Calculated properties

PtCoNaO4 (Pmmn), (010)-oriented surface, no spin by r2SCAN (remark: may be polar) -> γ_surf 1.24 J/m2